crystal & system & method & remark & result \\
\hline
GaSe multilayer (N = 4) with stacking sequence (AbbA)(BccB)(AbbA)(BaaB) & registry given bottom first, anions in caps & rev-vdW-DF2 & not checked against measurements & lattice constant (fixed at the lone layer's) 3.783 Å; electrostatic potential step (vacuum above minus below) 0.3 mV; out-of-plane 2D polarization (positive upward) 0.003 pC/m \\
parallel WSi2N4 bilayer sliding from AbBcBbA BcCaCcB to AbBcBbA CaAbAaC stacking & vertical pressure P_z = 8 GPa, site labels in bottom-up order, uppercase anions & LDA & not checked against measurements & lattice constant (fixed at the lone layer's) 2.885 Å; change in the electrostatic potential step (vacuum above minus below) -799.1 mV; switchable 2D polarization (half the magnitude of the change in the vertical dipole per area) 3.538 pC/m; sliding barrier 39.85 meV per unit cell; sliding barrier per area 5.529 meV/Å²; peak interlayer shear stress 1656 MPa \\
bilayer In2Te3 in the α-In2Se3 structure, fourfold sides facing inward, on the sliding path from AcBbA BcCaB to AcBbA CaAbC stacking & registry given bottom first, anions in caps & rev-vdW-DF2 & not checked against measurements; a layer's own planes slip at some shifts, so it may keep its form only by symmetry & lattice constant (fixed at the lone layer's) 4.347 Å; change in the electrostatic potential step (vacuum above minus below) 86.5 mV; switchable 2D polarization (half the magnitude of the change in the vertical dipole per area) 0.383 pC/m \\
antiparallel bilayer of Bi2Se3 sliding from AbCaB CbAcB to AbCaB AcBaC stacking & registry given bottom first, anions in caps & LDA & not checked against measurements & lattice constant (fixed at the lone layer's) 4.077 Å; change in the electrostatic potential step (vacuum above minus below) -68.1 mV; switchable 2D polarization (half the magnitude of the change in the vertical dipole per area) 0.302 pC/m; sliding barrier 34.75 meV per unit cell; sliding barrier per area 2.414 meV/Å²; peak interlayer shear stress 529 MPa \\
bilayer In2S3 in the α-In2Se3 structure, fourfold sides facing inward, on the sliding path from AcBbA BcCaB to AcBbA CaAbC stacking & +4% equibiaxial strain, bottom-up stacking notation, uppercase anions & LDA & not checked against measurements & lattice constant (fixed at the lone layer's with this strain) 3.977 Å; change in the electrostatic potential step (vacuum above minus below) -139.5 mV; switchable 2D polarization (half the magnitude of the change in the vertical dipole per area) 0.618 pC/m; peak interlayer shear stress 504 MPa; 2D elastic constant C11 of one layer 64.5 N/m; 2D elastic constant C12 of one layer 23.3 N/m \\
a bilayer of GaSe-type Ga2SSe (Se-Ga-Ga-S from the bottom) on GaS sliding from AbbA BaaB to AbbA CbbC stacking & sites lettered from the bottom, anions in capitals, strained to a common lattice & rev-vdW-DF2 & not checked against measurements & lattice constant 3.645 Å; change in the electrostatic potential step (vacuum above minus below) 2.1 mV; switchable 2D polarization (half the magnitude of the change in the vertical dipole per area) 0.009 pC/m \\
bilayer CdCl2 (parallel stacking) sliding AbC AbC to AbC BcA & registry given bottom first, anions in caps & optB86b-vdW & not checked against measurements & lattice constant (fixed at the lone layer's) 3.819 Å; peak interlayer shear stress (out of AbC AbC stacking) 252 MPa \\
MoSSe bilayer undergoing AbA BcB → AbA CaC interlayer sliding, layers S-Mo-Se (lower) and Se-Mo-S (upper) counted from the bottom & -4% equibiaxial strain, bottom-up stacking notation, uppercase anions & optB86b-vdW & not checked against measurements & lattice constant (fixed at the lone layer's with this strain) 3.096 Å; change in the electrostatic potential step (vacuum above minus below) 42.4 mV; switchable 2D polarization (half the magnitude of the change in the vertical dipole per area) 0.188 pC/m; 2D elastic constant C11 of one layer 172.1 N/m; 2D elastic constant C12 of one layer 35.6 N/m \\
bilayer of BiTeI (Te-Bi-I from the bottom) sliding from AbC AbC to AbC BcA stacking & registry given bottom first, anions in caps & optB86b-vdW & not checked against measurements & lattice constant (fixed at the lone layer's) 4.341 Å; change in the electrostatic potential step (vacuum above minus below) 20.1 mV; switchable 2D polarization (half the magnitude of the change in the vertical dipole per area) 0.089 pC/m \\
6-layer WS2 stack with AbA CaC AbA BcB CaC AbA stacking & registry given bottom first, anions in caps & optB86b-vdW & not checked against measurements & lattice constant (fixed at the lone layer's) 3.168 Å; electrostatic potential step (vacuum above minus below) -173.0 mV; out-of-plane 2D polarization (positive upward) -1.532 pC/m \\
parallel bilayer of GaSe-type GaTe sliding from AbbA BccB to AbbA CaaC stacking & registry given bottom first, anions in caps & r2SCAN+rVV10 & - & lattice constant (fixed at the lone layer's) 4.064 Å \\
a parallel bilayer of GaSe-type InTe sliding from AbbA BccB to AbbA CaaC stacking & sites lettered from the bottom, anions in capitals & r2SCAN+rVV10 & - & lattice constant (fixed at the lone layer's) 4.297 Å \\
WSSe bilayer undergoing AbA BcB → AbA CaC interlayer sliding, layers Se-W-S (lower) and S-W-Se (upper) counted from the bottom & vertical pressure P_z = 8 GPa, site labels in bottom-up order, uppercase anions & LDA & not checked against measurements & lattice constant (fixed at the lone layer's) 3.191 Å; change in the electrostatic potential step (vacuum above minus below) 376.2 mV; switchable 2D polarization (half the magnitude of the change in the vertical dipole per area) 1.665 pC/m; sliding barrier 67.63 meV per unit cell; sliding barrier per area 7.669 meV/Å²; peak interlayer shear stress 2081 MPa \\
5-layer MoSe2 with the layer registry AbA/BcB/CaC/BcB/CaC & registry given bottom first, anions in caps & rev-vdW-DF2 & not checked against measurements & lattice constant (fixed at the lone layer's) 3.294 Å; electrostatic potential step (vacuum above minus below) -109.4 mV; out-of-plane 2D polarization (positive upward) -0.969 pC/m \\
a bilayer of GaSe-type GaInSe2 (Se-In-Ga-Se from the bottom) on ZrSe2 sliding from AbC AccA to AbC BaaB stacking & sites lettered from the bottom, anions in capitals, strained to a common lattice & optB86b-vdW & not checked against measurements & lattice constant 3.826 Å; change in the electrostatic potential step (vacuum above minus below) -84.9 mV; switchable 2D polarization (half the magnitude of the change in the vertical dipole per area) 0.376 pC/m \\
a bilayer of ZrSSe (S-Zr-Se from the bottom) on ZrS2 sliding from AbC AbC to AbC BcA stacking & sites lettered from the bottom, anions in capitals, strained to a common lattice & LDA & not checked against measurements & lattice constant 3.631 Å; change in the electrostatic potential step (vacuum above minus below) -8.1 mV; switchable 2D polarization (half the magnitude of the change in the vertical dipole per area) 0.036 pC/m; sliding barrier (out of AbC AbC stacking) 40.20 meV per unit cell; sliding barrier per area (out of AbC AbC stacking) 3.520 meV/Å²; sliding barrier (out of AbC BcA stacking) 0.43 meV per unit cell \\
an α-In2Se3-type monolayer of In2O3 & relaxed from a polar start, fourfold metal below and sixfold above & GGA-PBEsol & not checked against measurements; another form is lower than the polar one & lattice constant 3.379 Å; thickness between its outer atomic planes 4.85 Å; height of the middle anion above the metals' mean 0.343 Å; out-of-plane 2D polarization (positive upward) -19.74 pC/m; electrostatic potential step (vacuum above minus below) -2.229 V \\
a bilayer of GaSe-type GaInS2 (S-Ga-In-S from the bottom) on ZrS2 sliding from AbC AbbA to AbC BccB stacking & sites lettered from the bottom, anions in capitals, strained to a common lattice & LDA & not checked against measurements & lattice constant 3.634 Å; change in the electrostatic potential step (vacuum above minus below) 2.6 mV; switchable 2D polarization (half the magnitude of the change in the vertical dipole per area) 0.011 pC/m; sliding barrier (out of AbC AbbA stacking) 29.50 meV per unit cell; sliding barrier per area (out of AbC AbbA stacking) 2.580 meV/Å²; sliding barrier (out of AbC BccB stacking) 5.17 meV per unit cell \\
bilayer of BiTeBr (Te-Bi-Br from the bottom) sliding from AbC AcB to AbC BaC stacking & registry given bottom first, anions in caps & r2SCAN+rVV10 & - & lattice constant (fixed at the lone layer's) 4.276 Å \\
6-layer stack of BN in Ab Ca Ab Ca Ab Bc stacking & registry given bottom first, anions in caps & optB86b-vdW & not checked against measurements & lattice constant (fixed at the lone layer's) 2.510 Å; electrostatic potential step (vacuum above minus below) 145.7 mV; out-of-plane 2D polarization (positive upward) 1.29 pC/m \\
bilayer of ZrSSe (Se-Zr-S from the bottom) on ZrSSe (S-Zr-Se from the bottom) sliding from AbC AbC to AbC BcA stacking & registry given bottom first, anions in caps & optB86b-vdW & not checked against measurements & lattice constant (fixed at the lone layer's) 3.708 Å \\
a bilayer of PtSSe (S-Pt-Se from the bottom) on HfS2 sliding from AbC AbC to AbC BcA stacking & sites lettered from the bottom, anions in capitals, strained to a common lattice & r2SCAN+rVV10 & not checked against measurements & lattice constant 3.617 Å; biaxial strain of the HfS2 layer -0.29 %; biaxial strain of the PtSSe (S-Pt-Se from the bottom) layer 0.28 %; magnitude of the electrostatic potential step across a lone PtSSe layer on this lattice 0.737 V; change in the electrostatic potential step (vacuum above minus below) 91.0 mV; switchable 2D polarization (half the magnitude of the change in the vertical dipole per area) 0.403 pC/m \\
a CuInP2S6-type monolayer of CuSbP2S6 & relaxed from a polar start, dipole pointing up & GGA-PBEsol & not checked against measurements; another form is lower than the polar one & lattice constant 6.160 Å; thickness between its outer atomic planes 3.42 Å; out-of-plane 2D polarization (positive upward) 2.38 pC/m; electrostatic potential step (vacuum above minus below) 0.269 V \\
bilayer of MoSiGeN4 (N-Si-N-Mo-N-Ge-N from the bottom) on MoSi2N4 sliding from AbBcBbA BaAcAaB to AbBcBbA CbBaBbC stacking & bottom-up stacking notation, uppercase anions, strained into a commensurate 1×1 cell & optB86b-vdW & not checked against measurements & lattice constant 2.927 Å; change in the electrostatic potential step (vacuum above minus below) -0.2 mV; switchable 2D polarization (half the magnitude of the change in the vertical dipole per area) 0.001 pC/m; peak interlayer shear stress (out of AbBcBbA BaAcAaB stacking) 1188 MPa \\